Computed values

r²SCAN-D4//ωB97X-D3(BJ) run on gas-phase dissociative ionization e⁻ + CH2NHMe → NHMe⁺ (rearranged) + CH2 + 2 e⁻, parent molecule: methylaminomethyl radical (remark: not checked against measurements) finished: thermochemical threshold at 0 K = 10.18 eV
RPBE//rev-vdW-DF2 run on cyclo[C(CHC)CH(O)CHCHCHCH]* + * → cyclo[C(CHC)CH(O)CCHCHCH]* + H* over Ru(10-15) finished: forward activation barrier from the adsorbed reactant = 1.63 eV
PBE0-D3(BJ)//ωB97X-D3(BJ) run on the gas-phase dissociative electron attachment e⁻ + TiMe2 → TiMe + CH3⁻ (remark: not checked against measurements) finished: thermochemical threshold at 0 K = 2.67 eV
r²SCAN run on F at the Σ9 (114)[1-10] symmetric tilt grain boundary in bcc Mo, most stable site, one solute atom per 0.84 nm² finished: solute-to-nearest-Mo distance for the F solute = 2.18 Å, Bader charge of the F solute = -0.82 e, V_Voronoi of the F solute = 13.8 Å^3